fluorite-type niobium dihydride (Fm3̄m, No. 225) by r²SCAN+rVV10 -> calculated bandgap energy 0.00 eV